Computed values

PET-OMat-S (machine-learned potential) predicts that orthorhombic Ga$_3$In$_3$NPSb$_4$ [Pmm2] has a highest zone-centre vibration of the computed cell of 472.9 cm⁻¹.
SevenNet-l3i5 (machine-learned potential) gives antiperovskite SnLa$_3$N a highest zone-centre vibration of the computed cell of 286.5 cm⁻¹.
r2SCAN+D3(BJ) gives InAl2Se3 [C2/m] a highest zone-centre vibration of the computed cell of 446.0 cm⁻¹.
HSE06 gives tetragonal barium lead oxide [I4/mcm] a highest zone-centre vibration of the computed cell of 655.6 cm⁻¹.
PBEsol predicts that zinc-blende ZnSe [F$\bar{4}$3m] has a highest zone-centre vibration of the computed cell of 208.7 cm⁻¹.
r2SCAN gives tetragonal ScCaBa$_2$Sb$_2$ [P$\bar{4}$m2] a highest zone-centre vibration of the computed cell of 211.7 cm⁻¹.
r2SCAN gives LaCdO2Br [I4mm] a highest zone-centre vibration of the computed cell of 556.7 cm⁻¹.
r2SCAN predicts that tetragonal SrBrI [P4/nmm] has a highest zone-centre vibration of the computed cell of 153.6 cm⁻¹.
r2SCAN gives monoclinic GaAl$_3$As$_2$Bi$_2$ [Cm] a highest zone-centre vibration of the computed cell of 349.0 cm⁻¹.
optB88-vdW predicts that Hg4Te3Se [P-43m] has a highest zone-centre vibration of the computed cell of 163.1 cm⁻¹ and an energy of mixing from HgTe and HgSe in the F-43m structure of 7.469 meV/atom.
r2SCAN+D3(BJ) gives triclinic Al$_2$S$_2$IBr [P1] a highest zone-centre vibration of the computed cell of 492.6 cm⁻¹.
r2SCAN predicts that monoclinic NaSbTe$_2$ [C2/m] has a highest zone-centre vibration of the computed cell of 164.5 cm⁻¹.
r2SCAN predicts that rhombohedral AlScGa$_6$O$_{12}$ [R$\bar{3}$] has a highest zone-centre vibration of the computed cell of 739.6 cm⁻¹ and an energy of mixing from Ga3ScO6 and Ga3AlO6 in the R-3 structure of -8.666 meV/atom.
r2SCAN predicts that orthorhombic Cs$_2$SiAs$_2$ [Ibam] has a highest zone-centre vibration of the computed cell of 404.8 cm⁻¹.
r2SCAN gives tetragonal GaAlNi$_4$Hf$_4$Sb$_2$ [I$\bar{4}$] a highest zone-centre vibration of the computed cell of 327.5 cm⁻¹ and an energy of mixing from Hf2Ni2AlSb and Hf2Ni2GaSb in the I-42d structure of 0.182 meV/atom.
PBE0 predicts that monoclinic PbTlKI$_4$ [Cm] has a highest zone-centre vibration of the computed cell of 99.86 cm⁻¹ and an energy of mixing from Tl2PbI4 and K2PbI4 in the C2/m structure of -0.120 meV/atom.
HSE06+D3 predicts that Ca3At2I4 [P-1] has a highest zone-centre vibration of the computed cell of 200.5 cm⁻¹ and an energy of mixing from CaAt2 and CaI2 in the P-3m1 structure of 0.888 meV/atom.
MACE-MPA-0 (machine-learned potential) gives tetragonal ZrLa$_2$MgO [P4/mmm] a highest zone-centre vibration of the computed cell of 411.5 cm⁻¹.
r2SCAN gives orthorhombic ZnHgMg$_2$Te$_2$Se$_2$ [Pmm2] a highest zone-centre vibration of the computed cell of 276.3 cm⁻¹ and an energy of mixing from Mg2HgZnTe4 and Mg2HgZnSe4 in the Pmm2 structure of 18.96 meV/atom.
r2SCAN gives orthorhombic magnesium dioxide [Pnnm] a highest zone-centre vibration of the computed cell of 929.8 cm⁻¹.
r2SCAN gives tetragonal AgKC$_2$ [P4/mmm] a highest zone-centre vibration of the computed cell of 2014 cm⁻¹.
SevenNet-0+D3(BJ) (machine-learned potential) predicts that monoclinic HgCd$_3$Se$_4$ [Cm] has a highest zone-centre vibration of the computed cell of 180.3 cm⁻¹ and an energy of mixing from CdSe and HgSe in the P63mc structure of 3.993 meV/atom.
PBEsol gives orthorhombic SiGeO$_4$ [Pnc2] a highest zone-centre vibration of the computed cell of 843.4 cm⁻¹ and an energy of mixing from GeO2 and SiO2 in the Pbcn structure of 19.77 meV/atom.
PBEsol gives monoclinic CaC$_2$N$_2$Se$_2$ [C2/c] a highest zone-centre vibration of the computed cell of 2021 cm⁻¹.
r2SCAN+rVV10 predicts that triclinic SnCd$_2$GeBr$_8$ [P$\bar{1}$] has a highest zone-centre vibration of the computed cell of 173.8 cm⁻¹ and an energy of mixing from CdGeBr4 and CdSnBr4 in the C2/m structure of 3.504 meV/atom.
PBEsol predicts that rhombohedral SbP$_3$ [R3] has a highest zone-centre vibration of the computed cell of 399.2 cm⁻¹.
PET-OMat-S (machine-learned potential) gives orthorhombic AuNb$_4$ [Fmmm] a highest zone-centre vibration of the computed cell of 227.7 cm⁻¹.
LDA predicts that monoclinic Cu$_4$SrBaO$_6$ [C2/m] has a highest zone-centre vibration of the computed cell of 638.5 cm⁻¹ and an energy of mixing from SrCu2O3 and BaCu2O3 in the Cmmm structure of 11.42 meV/atom.
HSE06 predicts that rhombohedral InK$_2$CsCl$_6$ [R$\bar{3}$] has a highest zone-centre vibration of the computed cell of 268.0 cm⁻¹ and an energy of mixing from K3InCl6 and Cs3InCl6 in the R-3 structure of 10.51 meV/atom.
HSE06 gives SrMgZn2HF7 [Amm2] a highest zone-centre vibration of the computed cell of 1252 cm⁻¹.
HSE06 gives Hg2Mg3ZnS6 [Cm] a highest zone-centre vibration of the computed cell of 361.1 cm⁻¹ and an energy of mixing from HgZn2S3 and HgMg2S3 in the R3m structure of 2.908 meV/atom.
LDA gives monoclinic Sb$_2$Te$_2$S [C2/m] a highest zone-centre vibration of the computed cell of 202.9 cm⁻¹.